Computed values

single Ta atom on unsupported 1H-phase TaS$_{2}$ monolayer with one substitutional O at an upper-face S site was studied in rev-vdW-DF2 (remark: not checked against measurements), where its energy barrier for penetration through the sheet from above, measured from the landing site equals 2.53 eV and its energy barrier for penetration through the sheet from below, measured from the landing site equals 2.69 eV.